Simulation summary

HSE06 gives a two-dimensional (2D) nanosheet of ordered Ge$_{0.5}$Sn$_{0.5}$Se$_2$ a calculated band-gap energy of 0.88 eV.